Computed values

LAK + Landauer transport gives interstitial B at the Σ3 (111)[1-10] symmetric tilt grain boundary in CsCl-type NiAl (1.76 solute atoms per nm²) (remark: the same calculation in r2SCAN missed its lab check on pure metals' clean boundaries; may not be converged) a solute-induced increase in specific grain boundary resistance of 0.015 fΩ m², a Sharvin-corrected specific resistance of 0.733 fΩ m², an electron reflection coefficient R (mean) of 44.2 % and a Landauer–Büttiker conductance per unit area of 0.6023 ×10¹⁵ S/m². RPBE predicts that Cl at the Σ27 (115)[1-10] symmetric tilt grain boundary in fcc Cu (one solute atom per 1.00 nm²) (remark: only its sign in r2SCAN was checked against measurements) has a Rice-Wang change in work of separation per solute atom, solute left in its as-cleaved position (negative if embrittling) of -2.76 eV. PBE0-D3(BJ) predicts that the gas-phase reaction Si(NMe2)3(NEt2) → SiH(NMe2)3 + EtN=CHMe (remark: not checked against measurements) has a reaction enthalpy ΔHr at T = 298 K of 148.0 kJ/mol and an entropy of reaction, ΔS_rxn (T = 298 K, P = 1 bar) of 204 J/(mol K). TASK on r²SCAN geometries gives 3C-SiC (F-43m) with N on 3.12% of the C sites (1.5×10²¹ cm⁻³) (periodic array of neutral dopants, at the undoped r2SCAN lattice, no spin-orbit coupling) (remark: not checked against measurements) a number of free electrons per dopant atom of 1. transition-state theory on optB88-vdW//r²SCAN+rVV10 predicts that the reaction [C6H5N]H* + Hf(NMe2)4 → [C6H5N]Hf(NMe2)3* + HNMe2 (Hf(NMe2)4 = tetrakis(dimethylamido)hafnium) at a full inhibitor layer of aniline (bound by aniline + OH* → C6H6N* + H2O; 2.7 per nm²), less one molecule per cell, on amorphous MoO3 surface bearing 4.1 OH groups per square nanometer, a model of the native oxide on Mo metal (A = 1.46 nm², P = 10 Pa) (remark: not checked against measurements; a higher saddle may lie on the way; a structure isn't fully relaxed; from a constrained structure, not a true saddle; its electronic state is in doubt; one patch of a glass that a learned potential made; with estimated vibrations) has a log10 of the forward rate constant from the adsorbed state (s⁻¹) at 250 °C of 1.8. DFT-PBEsol predicts that a 4-atom Re cluster on bare α-Al2O3(0001) (lowest form found, unreacted with the surface) (remark: the same calculation in r2SCAN+rVV10 missed its lab check) has an energy gain per atom on clustering of isolated adatoms (positive if clustering is favorable) of 3.78 eV, a detachment energy of one atom to an isolated adatom of 5.17 eV, a formation energy per atom with respect to bulk metal of 3.52 eV, an Eb/n relative to isolated gas-phase atoms (positive = bound) of 5.27 eV and a reaction energy for dissociation into adsorbed fragments of 2 and 2 atoms of 4.26 eV. rev-vdW-DF2 gives WCl6 adsorbed on the Ir(111)(2×2)-O surface with O in fcc hollows at 1/4 ML (undissociated, 0.98 molecules/nm²) (remark: not checked against measurements; partly dissociated, with a bond stretched by over 18%; at best metastable, as a reacted form is lower in r2SCAN+rVV10) an adsorption energy (negative if bound) of -1.08 eV. r²SCAN with semicore states gives an O atom (bonded to 1 Ga and 2 Zn at 1.83 to 1.98 Å) (the higher in coupling of 2 such) in amorphous Ga-Zn mixed oxide with a molar Ga-to-Zn ratio of 1:5 (defect-free, melt-quenched sample 2) (remark: such values missed their lab check; a learned potential made the glass) a ¹⁷O quadrupole coupling C_Q (eQV_zz/h) of 4.04 MHz. DFT-HSE06 gives the As_Si defect in FeSi-type ruthenium monosilicide (space group No. 198) (Δμi = 0 for all elements, relative to the elemental phases) (remark: an unsure finite-size correction; not checked against measurements) a defect formation energy at mid-gap of 1.35 eV, a favored charge state for the Fermi level at the gap center of 1 e, an E_form at the VBM (q = +1) of 0.98 eV and an E_form at the VBM (q = 0) of 1.48 eV. r²SCAN+rVV10 predicts that a short-circuited W(110)/wurtzite GaN(0001)/W(110) capacitor (8 cation planes thick, bcc W strained to fit the film, single domain, planes counted from the interface that the polarization points away from) (remark: not checked against measurements; an interface reacted) has a layer-averaged cation Bader charge (cation layer 7) of 1.61 e and a layer-averaged cation Bader charge (cation layer 8) of 1.14 e. r²SCAN+rVV10 predicts that freestanding monolayer h-BN with Zn substituted at the B site (remark: depends on the cell's size; a lower bound, as the guest's own compounds aren't counted; not checked against measurements) has a zero-charge defect formation energy, boron-rich growth conditions, bulk hcp Zn as reference phase of 6.83 eV and a zero-charge defect formation energy, nitrogen-rich growth conditions, bulk hcp Zn as reference phase of 4.14 eV. DD-PBE0 on HSE06 geometries predicts that the H_i–V_As complex in gallium arsenide (charge -1, spin 1/2, about C1 symmetry, nucleus: As with 4 Ga at 2.44 to 2.49 Å, 2.49 Å from the atom with the most spin) (remark: this charge is never the stable one; the isotropic part lacks core polarization) has a ⁷⁵As isotropic hfcc of 152 MHz and a ⁷⁵As dipolar hyperfine coupling A_dip (A∥ = A_iso + 2A_dip) of 23.2 MHz. DFT-r2SCAN gives a Zn atom (bonded to 4 O; 3.85 Å from the defect) at interstitial H (charge -1; as H on metal; nearest metals Zn at 1.6 Å, In at 2.0 Å, Zn at 3.2 Å, Zn at 3.3 Å and In at 3.7 Å) in reduced-density amorphous InGaZnO4 (ρ = 5.53 g cm⁻³) (remark: not checked against measurements; a learned potential made the glass; usually not the lowest form at this charge; without the cell's charged background, about 0.2 eV higher per unit of positive charge; with the core hole its sign may differ) an initial-state Zn 1s binding energy relative to the average for zinc in the defect-free film of -0.20 eV and an initial-state Zn 1s core-level binding energy shift relative to the same atom in the defect-free structure of -0.15 eV. transition-state theory with Eckart tunneling on PBE0-D3(BJ)//ωB97X-D3(BJ) gives the abstraction SiCl(CH3)3(g) + H(g) → SiCl(CH2)(CH3)2(g) + H2(g) a log10 k at 100 °C (high-pressure limit, k in cm³ molecule⁻¹ s⁻¹) of -14.0, a log10 k at 200 °C (high-pressure limit, k in cm³ molecule⁻¹ s⁻¹) of -13.3, a log10 k at 300 °C (high-pressure limit, k in cm³ molecule⁻¹ s⁻¹) of -12.8 and a log10 k at 400 °C (high-pressure limit, k in cm³ molecule⁻¹ s⁻¹) of -12.4. r²SCAN+rVV10 predicts that the reaction 1/2 F2(g) → F(surface) on initially bare CoSi2(111), ending in a Si-Co-Si trilayer, after adsorbing 0.9 F per nm² (1.10 nm² cell) (remark: not checked against measurements) has an average reaction energy from zero to this coverage of -4.08 eV. r²SCAN+rVV10//rev-vdW-DF2 gives adsorbed Co(PF3)2 on Co(0001) (remark: the same calculation in rev-vdW-DF2 missed its lab check; a bond is so stretched that an adsorbate may be little more than its pieces; a ligand is bound by another atom than usual) a formation energy taking Co(s), HF(g), PH3(g) and H2(g) as the reference states of -5.15 eV.